| formula | space group | case | functional | remark | result |
|---|---|---|---|---|---|
| KC4N3 | P-1 | - | r²SCAN | - | calculated slope of the minimum direct gap vs. ln(V/V0) 0.01 eV; modulus of hydrostatic compression 9.9 GPa |
| Zr5Sn2C3 | R-3m | - | r²SCAN | - | abs. cross section per particle volume (small sphere in water, 400–700 nm) 14 μm²/μm³; abs. cross section per particle volume (small sphere in water, 700–1350 nm) 6.3 μm²/μm³ |
| Cs3K3PbI8 | R-3m | - | r2SCAN+rVV10 | - | mean atoms-in-molecules (AIM) charge on Cs 0.82 e; mean atoms-in-molecules (AIM) charge on K 0.83 e; mean atoms-in-molecules (AIM) charge on Pb 1.03 e; mean atoms-in-molecules (AIM) charge on I -0.75 e |
| Ca2Pt4GaSn3 | P-4m2 | - | r²SCAN | - | width of the photon-energy range with hyperbolic dispersion 0.00 eV; average interband ε₂ between 800 and 2500 nm 41 |
| Ba2ZnFeO6 | Fm-3m | - | r2SCAN+U | - | unscreened intraband plasma energy 1.82 eV; total solar absorptance of an opaque surface 67 %; T_vis of a 10 nm film 59 %; average interband ε₂ between 800 and 2500 nm 5.9 |
| V6PdAl | Pm-3 | - | r²SCAN | - | Pd quadrupolar coupling constant CQ (absolute value) 9.10 MHz; highest Pd NQR frequency 2.73 MHz; Vzz at the Al nucleus 0.12 ×10²¹ V/m²; electric field gradient asymmetry η at the aluminum nucleus 0.00; Al quadrupolar coupling constant CQ (absolute value) 0.427 MHz; highest Al NQR frequency 0.128 MHz |
| Hf4Ru3Cu | Pmmm | ruthenium-99 Mössbauer spectra | r²SCAN | - | mean isomer shift δ with respect to metallic ruthenium 0.00 mm/s |
| Y3PdZn8 | R3m | - | r²SCAN | - | interband contribution to ε2 at 0.5 eV 69; interband contribution to ε2 at 0.75 eV 63; interband contribution to ε2 at 1 eV 48; interband contribution to ε2 at 1.25 eV 35; interband contribution to ε2 at 1.5 eV 24; interband contribution to ε2 at 2 eV 19 |
| Bi4CoFe3O12 | P1 | - | r2SCAN+U | - | shortest Co–O bond length 1.75 Å; shortest Fe–O bond length 1.84 Å; shortest Bi–O bond length 2.17 Å |
| La6SnBi | P4/mmm | tin-119 Mössbauer spectra | r²SCAN | - | isomer shift (IS) at the Sn site relative to CaSnO3 or SnO2 1.76 mm/s; Sn quadrupole splitting 0.02 mm/s; Vzz at the Sn nucleus -0.191 ×10²¹ V/m²; electric field gradient asymmetry η at the tin nucleus 0.00 |
| RbPm(SeO4)2 | P-3 | - | HSE | 4f levels left out | calculated smallest direct gap 6.12 eV |
| C8H11N3O3S | P-1 | - | r2SCAN+rVV10 | - | shortest H–N bond length 1.02 Å; shortest C–H bond length 1.08 Å; shortest C–O bond length 1.24 Å; shortest C–N bond length 1.33 Å; nearest-neighbour C–C distance 1.38 Å; shortest O–S bond length 1.44 Å |